Calculated properties

We ran PBEsol on rescaled r2SCAN geometries (VASP) on interstitial O at the extrinsic stacking fault on (111) in Ge (Fd-3m) (charge 0, relative to its lowest site in the bulk) (remark: not checked against measurements) and found that its site energy (2.1 Å from the fault's middle, beside 2 Ge) is -0.060 eV and its site energy (3.3 Å from the fault's middle, beside 2 Ge) is -0.078 eV. We ran ωB97X-D3(BJ) on gaseous TiEtCl2 (name: dichloro(ethyl)titanium) and found that its zero-point energy is 1.791 eV. We ran rev-vdW-DF2 on the reaction Ir(CH2CHCH2)(CO)* → Ir(CO)* + CH2CHCH2* on Al/Ir-terminated IrAl(110) (remark: this method puts whole depositions too far uphill) and found that its reaction energy (each species adsorbed separately) is 0.42 eV. When interstitial Ni in c-BN (defect conc. 1E20/cm³, charge 0) is calculated with HSE06 (partly with r2SCAN force constants) + T-matrix and Boltzmann transport (remark: the same calculation in r2SCAN missed its lab check), the lattice thermal conductivity at 300 K (with only the defect's force-constant change, as if it had no mass) is 256 W/(m K). When the reaction Nb(N(CH3)2)5(g) + 2 SiH4(g) → NbSi2(s) + 5 HCN(g) + 13/2 H2(g) + 5 CH4(g) is calculated with optB88-vdW//rev-vdW-DF2 (remark: this method missed its lab check, putting depositions too far uphill), the electronic reaction energy is 5.35 eV, the reaction free energy with each gas at 1 bar (200 °C) is -4.97 eV, the reaction free energy with each gas at 1 bar (300 °C) is -6.83 eV and the reaction free energy with each gas at 1 bar (400 °C) is -8.69 eV. When Sc-doped Σ9 (114)[1-10] symmetric tilt grain boundary in bcc Mo (solute swapped for a Mo atom 2.9 Å from the plane of the boundary, one per 0.84 nm² of boundary area) is calculated with r²SCAN (remark: this method missed its lab check), the segregation energy from a substitutional site in bulk Mo (negative if bound) is 0.00 eV. We ran DD-r2SCAN on Cl on O's site next to F on O's site in monoclinic ZrO2 (P21/c) (in its lowest form at each charge) (remark: its two charges lie on unlike sites or axes; not checked against measurements) and found that its transition level above valence band (+2/+1) is 5.13 eV, its pressure coefficient of the transition level's height above the valence band (+2/+1) is 14 meV/GPa and its pressure coefficient of the transition level's depth below the conduction band (+2/+1) is -12 meV/GPa. We ran scalar-relativistic Hartree-Fock on the Fe–Ru pair (neutral atoms, isolated) (lowest-lying state found, unrestricted orbitals) (remark: unlike r2SCAN's) and found that its net number of unpaired spins (0.6 Å apart) is 4, its net number of unpaired spins (1.2 Å apart) is 2, its net number of unpaired spins (1.4 Å apart) is 2, its net number of unpaired spins (1.5 Å apart) is 4, its net number of unpaired spins (1.6 Å apart) is 2 and its net number of unpaired spins (1.8 Å apart) is 2. We ran r2SCAN ΔSCF on HSE06 geometries on a Hf atom (bonded to 2 H at 1.92 to 2.00 Å and 6 O at 2.09 to 2.57 Å; bonded to the added H; 1.3 Å into the monoclinic HfO2 from the interface) at an O vacancy with added 2 H (charge -2; 1.2 Å into the monoclinic HfO2 from the interface) in a stack of m-HfO2(001)/a-SiO2 heterostructure (remark: atoms' shifts narrowly missed their lab check; one small model of the interface; the frozen core made Hf's shifts 21% too large in test molecules) and found that its core-level Hf 4f binding-energy shift (relative to the same atom without the defect) is -2.50 eV. When SiF3CH3 adsorbed on Si-terminated MnP-type RhSi(011) (axes b < a < c) is calculated with r2SCAN+rVV10//rev-vdW-DF2 (remark: the same calculation in rev-vdW-DF2 missed its lab check on binding energies), the harmonic free energy of adsorption at 10 Pa (200 °C) is 0.75 eV, the harmonic free energy of adsorption at 10 Pa (300 °C) is 0.97 eV and the harmonic free energy of adsorption at 10 Pa (400 °C) is 1.19 eV. We ran HSE06 on r2SCAN geometries on a Zn atom (bonded to 4 O; 2.95 Å from the defect) at interstitial H (charge -1; as H on metal; nearest metals Zn at 1.7 Å, Ga at 1.8 Å, Zn at 2.7 Å, Ga at 2.9 Å and Zn at 3.0 Å) in InGaZnO4 in the amorphous phase (remark: such values missed their lab check; a learned potential made the glass; usually not the lowest form at this charge) and found that its quadrupole coupling C_Q of ⁶⁷Zn is -21.6 MHz. We ran ωB97M-V/SMD//B3LYP-D4 with 12 explicit outer waters on [Zr(C2H5NO2)(OH)2(H2O)4]2+ (solvent: water) (dodecahedral, singlet, ligand bound by 2 carboxyl O, protonated at amine N; ligand, in any protonation state: glycinate) and found that its total intrinsic atomic orbital charge on the outer waters is 0.52 e. We ran HSE06 on r2SCAN+rVV10 geometries on layered hexagonal AlN doped with 8.33 cat% Sc, held flat (pinned to the wurtzite polymorph's (0001) surface mesh, biaxial in-plane strain of -2%, cation disorder from a single Al44Sc4N48 SQS) (remark: not checked against measurements) and found that its energy relative to the wurtzite film is 542.9 meV per formula unit. When the aqueous cleavage of the Si-Ge bond of SiF3-GeH3 (a cluster model of SiGe) by HF2⁻ (3 further explicit waters, etchant at 1 mol/L, associative path) is calculated with LC-ωPBE-D3(BJ)/SMD//B3LYP-D4 (remark: this method missed its lab check; a structure keeps a stray imaginary mode), the Gibbs energy of the product complex relative to the separated reactants (25 °C) is -130.7 kJ/mol. When an In atom (bonded to 6 O; 2.84 Å from the defect) at interstitial H (charge +1; as a hydroxyl; nearest metals Ga at 2.7 Å, In at 2.8 Å, In at 2.8 Å, In at 2.8 Å and Zn at 2.9 Å) in amorphous InGaZnO_x (In/Ga/Zn molar ratio 3/1/2) is calculated with r²SCAN (remark: such values missed their lab check, which had only other elements; a learned potential made the glass; includes a lasting rearrangement of the glass), the quadrupole coupling C_Q of ¹¹⁵In is 163 MHz and the field-gradient asymmetry η is 0.86. We ran DD-r2SCAN on O on N's site next to a vacancy of N in Si2N2O (Cmc21) (in its lowest form at each charge) (remark: not checked against measurements) and found that its transition level above valence band (0/-1) is 6.22 eV, its pressure coefficient of the transition level's height above the valence band (0/-1) is 39 meV/GPa and its pressure coefficient of the transition level's depth below the conduction band (0/-1) is 24 meV/GPa. We ran RPBE//rev-vdW-DF2 on loss of the cyclic CCHCHCHCH ligand from adsorbed W(cyclo-CCHCHCHCH) to the W(110) surface, leaving W* (remark: no saddle, and the path may rise further) and found that its energy of the proposed path's top above the adsorbed reactant is 0.46 eV. We ran a mean-field microkinetic model on r2SCAN+rVV10//rev-vdW-DF2 (worse than guessing on published processes) on thermal ALD of Rh on Rh(111) from Rh(acac)(CO)2, then CH3CH(CH3)OH (doses: 10 Pa for 2 s then 100 Pa for 10 s, with 5 s purges, acac: acetylacetonate) (remark: this model missed its lab check; the model has no sink for the precursor's carbon, so any that stays limits growth; saturation is unsure, as dense layers rebuild the surface; the slab's lower magnetic state isn't used; no growth of Rh, with solid C favoured; that may be false, as this functional puts deposition too far uphill) and found that its net Rh growth per cycle (100 °C) is 0.00 atoms/nm² and its net Rh growth per cycle (200 °C) is 0.00 atoms/nm². We ran binary-encounter-Bethe (BEB) theory on Hartree-Fock orbitals with an ωB97M-V threshold on gaseous AlF (name: aluminium monofluoride) (remark: not checked against measurements) and found that its electron-impact ionization rate coefficient (Maxwellian electrons, kT = 2 eV) is 2.1e-16 m³/s, its electron-impact ionization rate coefficient (Maxwellian electrons, kT = 3 eV) is 1.4e-15 m³/s, its electron-impact ionization rate coefficient (Maxwellian electrons, kT = 5 eV) is 7.7e-15 m³/s and its electron-impact ionization rate coefficient (Maxwellian electrons, kT = 10 eV) is 3.3e-14 m³/s. We ran r²SCAN on an In atom (with a share of the trapped electrons; neighbours O at 2.11, 2.20, 2.27 and 2.41 Å; nearest metal In at 2.93 Å; 3.32 Å from the defect) at interstitial H (charge -1; as a hydroxyl; nearest metals Ga at 2.5 Å, In at 2.6 Å, Ga at 2.8 Å, In at 3.2 Å and In at 3.3 Å) in amorphous oxide of In and Ga in the atomic ratio 1:1 (remark: such values missed their lab check, which had only other elements; a learned potential made the glass; metals trap two of the electrons, and in HSE06 such forms are almost never as stable as charge +1) and found that its quadrupole coupling C_Q of ¹¹⁵In is 302 MHz and its field-gradient asymmetry η is 0.13. We ran RPBE//r2SCAN+rVV10 on the reaction O(surface) + F2(g) → 2 F(surface) + 1/2 O2(g) on initially bare monoclinic HfO2(-111), after replacing 10.7 O per nm² by 2 F each (1.31 nm² cell) (remark: not checked against measurements; a rebuilt layer, which a real surface needn't reach) and found that its mean reaction energy (from zero up to this coverage) is -4.24 eV. When [Ti(C4H4O6)(OH)2(H2O)2](aq) (distorted octahedral, singlet, ligand bound by 1 alcohol O and 1 carboxyl O, protonated at alcohol O and carboxyl O; ligand, in any protonation state: L-tartrate) is calculated with ωB97M-V/SMD//B3LYP-D4 with no outer waters, the intrinsic atomic orbital charge on Ti is 1.49 e, the intrinsic atomic orbital charge on the L-tartrate ligand is -1.04 e, the mean intrinsic atomic orbital charge per hydroxide ligand is -0.36 e, the mean intrinsic atomic orbital charge per water ligand is 0.14 e and the intrinsic atomic orbital charge on the most positive H is 0.445 e. When pseudomorphic W/Rh(110) is calculated with r2SCAN+rVV10 (remark: this method missed its lab check on wetting; the slab's magnetism may be an artefact), the energy per atom to add monolayer 1 from the unstrained bulk metal (negative if it wets) is 0.43 eV, the energy per atom to add monolayer 2 from the unstrained bulk metal is 0.49 eV, the energy per atom to add monolayer 3 from the unstrained bulk metal is 0.43 eV, the change in surface energy from the first monolayer, against the bulk metal is 0.68 J/m², the binding energy per atom of the first monolayer against free atoms (positive if bound) is 7.92 eV and the energy per atom to bury the first monolayer under the substrate's top layer is -0.99 eV. We ran r2SCAN ΔSCF on r2SCAN+rVV10 geometries on a P atom (bonded to 5 F, and to O of the surface) of intact adsorbed PF5 on hydroxyl-covered (0001) face of alpha-Al2O3 bearing 15.3 bridged OH groups per square nanometre (areal coverage of 0.73 per square nanometer) (remark: not checked against measurements; at best metastable, as a reacted form is lower; a bond of the surface opens) and found that its core-level P 2p3/2 binding-energy shift (relative to P bonded to 5 F in gaseous PF5) is -3.75 eV, its initial-state part of the P 2p3/2 shift (relative to P bonded to 5 F in gaseous PF5) is -2.15 eV and its final-state (screening) part of the P 2p3/2 shift (relative to P bonded to 5 F in gaseous PF5) is -1.60 eV. We ran r²SCAN on an nitrogen vacancy in a TiN(001)/a-ZrO2/TiN(001) electrode stack (depth in electrode 4.2 Å (from interface 1), coordination 6 Ti, sheet density 8.6×10¹³ cm⁻²) (remark: one site in one model) and found that its shortest distance across the vacancy, Ti-Ti is 3.06 Å. When gaseous Cd2(S2CNEt2)4 in the saturated vapor over solid Cd2(S2CNEt2)4 (molecular crystal, space group P21/c, 2 formula units per primitive cell) is calculated with rev-vdW-DF2 (remark: this method missed its lab check on differences between like compounds; melting and decomposition are ignored; this method overstates metal-organics' vapor pressures, on average over tenfold; this functional's sublimation energies depend on the pseudopotentials), the mole fraction (at the temperature where the vapor pressure is 1 Torr) is 4e-05. We ran r2SCAN+rVV10//rev-vdW-DF2 on the reaction CHCO* → CHC* + O* on Ni(111) (remark: the same calculation in rev-vdW-DF2 missed its lab check) and found that its activation barrier from the adsorbed reactant is 1.78 eV. When interstitial Ir in α-quartz O2Si (total spin moment of 0 μB in the -1 charge state and 1 μB in the -2 charge state, with a metastable structure in the -1 charge state) is calculated with HSE06 + one-dimensional multiphonon theory (remark: the repulsion is overstated; such values missed their lab check badly, and real capture can be far faster), the direct multiphonon capture cross-section at 300 K (electron capture at charge -1) is 4.3e-19 cm², the direct multiphonon capture cross-section at 150 K (electron capture at charge -1) is 2.2e-20 cm², the direct multiphonon capture cross-section at 450 K (electron capture at charge -1) is 1.6e-18 cm², the direct multiphonon capture coefficient at 300 K (electron capture at charge -1) is 7.2e-12 cm³/s and the activation energy of the capture cross-section near 300 K (electron capture at charge -1) is 0.09 eV. When near-surface diffusion of atomic H into the Pt(111) slab (the most weakly bound atom of an adsorbed layer of 14.8 H atoms/nm² (7 per cell), with the others left on the surface, from its most stable site up to 2.15 Å deep to that 2.15 to 4.3 Å deep, no tunneling) is calculated with RPBE + harmonic transition-state theory on rescaled rev-vdW-DF2 geometries and vibrations (remark: not checked against measurements), the log10 of the rate constant in s⁻¹ (200 °C) is 10.5, the log10 of the rate constant in s⁻¹ (300 °C) is 10.9 and the log10 of the rate constant in s⁻¹ (400 °C) is 11.2. We ran r2SCAN+rVV10 on wurtzite AlN with Ca on 12.5% of the cation sites and Ge on 12.5% of the cation sites (stress-free, one quasi-random Al36Ca6Ge6N48 cell) and found that its longitudinal sound speed along c at open circuit is 9.65 km/s. When Mg on the Al site in wurtzite AlN (P63mc) (most stable geometry for each charge state) is calculated with DD-r2SCAN (remark: not checked against measurements), the transition level above valence band (0/-1) is 1.16 eV, the pressure coefficient of the transition level's height above the valence band (0/-1) is -3 meV/GPa and the pressure coefficient of the transition level's depth below the conduction band (0/-1) is 47 meV/GPa. As measured, AlN (wurtzite, P63mc) has a defect level above the valence band of 0.51 eV (for Mg, acceptor). We ran unimolecular rate theory on r2SCAN-D4//PBE0-D3(BJ) on gaseous Al(N(CH3)2)2I (10 Pa mixed with 100 Pa of N2) (remark: the same calculation in ωB97M-V missed its lab check on main-group rates) and found that its log10 of the total one-step unimolecular decomposition rate in s⁻¹ (100 °C) is -8.8, its log10 of the total one-step unimolecular decomposition rate in s⁻¹ (200 °C) is -4.1, its log10 of the total one-step unimolecular decomposition rate in s⁻¹ (300 °C) is -1.0, its log10 of the total one-step unimolecular decomposition rate in s⁻¹ (400 °C) is 1.2 and its temperature at which the total one-step unimolecular decomposition rate reaches 0.01 s⁻¹ is 265 °C.